r2SCAN gives VIrSi (space group Pnma) a V/N of 14.0 Å3/atom.
r2SCAN+rVV10 gives Na$_{3}$Te$_{4}$V (space group No. 217) a density of 4.35 g/cm3, a decomposition energy (negative if stable) of 123 meV/atom and a cohesive energy (E$_{coh}$) of 3.00 eV/atom.
r2SCAN predicts that alpha-LiNOSi has a magnetic moment of 0.00 Bohr magnetons per atom.
r2SCAN predicts that Li4TiS3Br2 (space group Imm2) has a magnetic moment of 0.00 Bohr magnetons per atom.
DD-RSH-CAM with spin-orbit coupling gives AlSbO4 (space group Cmmm) a computed electronic band gap of 5.58 eV.
r2SCAN, static, by perturbation theory predicts that ZnCl2 (space group I-42d) has a static SHG d$_{max}$ (parallel polarizations) of 2.00 pm/V and a powder-averaged static SHG coefficient of 1.47 pm/V.
r2SCAN gives BeTiO$_{3}$ (beryllium titanate) (space group No. 38) a density of 2.97 g/cm3, a decomposition energy (negative if stable) of 103 meV/atom and a cohesive energy (E$_{coh}$) of 6.48 eV/atom.
r2SCAN gives F$_{5}$LuMg (space group No. 19) an ion-clamped dielectric constant of 2.35, a lowest optical phonon frequency at Γ of 53 cm^-1 and a highest optical phonon frequency for q → 0 including the nonanalytic term of 598 cm^-1.
r2SCAN+rVV10 predicts that Br$_{5}$GeMg$_{2}$P (space group No. 156) has a magnetic moment of 0.00 Bohr magnetons per atom.
r2SCAN gives As$_{4}$PbRh$_{6}$ (space group No. 187) a formation energy of -0.44 eV/atom.
r2SCAN gives Pd$_{2}$Sb (space group No. 139) an energy width ΔE of the transparent range above the lowest plasmon resonance of 0.00 eV, a hyperbolic bandwidth of 0.00 eV and a lowest plasma energy E$_{p}$ over electric-field directions of 5.28 eV.
r2SCAN gives B$_{3}$InMg$_{2}$ (space group No. 12) a density of 4.17 g/cm3, a cohesive energy (E$_{coh}$) of 4.19 eV/atom and a DOS at the Fermi level of 0.269 per eV per atom.
r2SCAN+rVV10 predicts that Cs3SbO4 (space group I-43m) has a formation energy of -1.66 eV/atom.
derived from perturbation theory for the dielectric response (r2SCAN) predicts that ZrCl$_{4}$ (zirconium tetrachloride) (space group No. 65) has a maximum principal refractive index n$_{max}$ of 1.94 and a maximum principal-axis Born charge Z* for Zr of 5.85 e.
PBEsol predicts that CsHPd$_{2}$ (space group No. 227) has a computed electronic band gap of 0.79 eV.
r2SCAN+rVV10 gives Be$_{2}$HgTe$_{4}$Zn (space group No. 82) a static k value of 11.5.
linear response in PBEsol predicts that LaLuMg$_{2}$ (space group No. 225) has an electron-phonon coupling parameter λ$_{el}$-ph of 0.41.
the Bethe-Salpeter equation (on r2SCAN's bands) predicts that F$_{4}$O$_{3}$Ta$_{2}$ (space group No. 83) has a lowest singlet exciton binding energy from the Bethe–Salpeter equation of 1.666 eV, an energy offset ΔE of the lowest optically bright exciton from the lowest singlet state of 312 meV, a splitting between the lowest singlet and the first non-dark singlet of 4 meV, a total oscillator strength of the lowest bright exciton of 1.89 per nm³, a polarization-maximized oscillator strength of the lowest bright excitonic transition of 5.7 per nm³ and an E(S$_{1}$) − E(T$_{1}$) of 19.3 meV.
r2SCAN predicts that BSiY (space group No. 74) has a magnetic moment of 0.00 Bohr magnetons per atom.
HSE06 gives Ba(N3)2 (space group I4/mmm) an ion-clamped dielectric constant of 2.60, a lowest optical phonon frequency at Γ of 100 cm^-1 and a highest optical phonon frequency for q → 0 including the nonanalytic term of 2316 cm^-1.
r2SCAN predicts that Na$_{6}$Te$_{5}$ (space group No. 44) has a formation energy of -0.83 eV/atom.
r2SCAN gives InSiTe$_{3}$ (space group No. 148) an electronic dielectric permittivity ε$_{el}$ (r2SCAN meta-GGA) of 11.82.
r2SCAN+rVV10 gives CdGePbS$_{4}$ (space group No. 82) a V/N of 23.7 Å3/atom.
GW (G0W0@r2SCAN) gives Ag$_{2}$BGaSe$_{4}$ (space group No. 82) a computed electronic band gap of 2.06 eV.